First-principles data

LDA predicts that Nb2GeSe2 in No. 166 (-1.2% [1-100] uniaxial strain) has a near-Fermi-level density of states (DOS, window half-width ≈ 0.2 eV) of 0.554 states/eV per atom.